First-principles data

crystal  case  functional  remark  core-level Ru 3d5/2 binding energy (from the Fermi level, calibrated to one measured line) [eV]  core-level Ru 3d5/2 binding-energy shift (relative to the substrate's own line) [eV]  initial-state part of the Ru 3d5/2 shift (relative to the substrate's own line) [eV]  final-state (screening) part of the Ru 3d5/2 shift (relative to the substrate's own line) [eV]
ruthenium (0001) bearing a complete H adlayer in the fcc positions  surface Ru atom (bonded to 2 H and 9 Ru, and to O of the adsorbate; level with the adsorbate-free surface's top heavy atom; one of 2 alike) beside intact adsorbed O3, areal coverage of 0.99 per square nanometer  r2SCAN ΔSCF on r2SCAN+rVV10 geometries  at best metastable, as a reacted form is lower; a bond of the surface opens  279.84  -0.15  -0.10  -0.05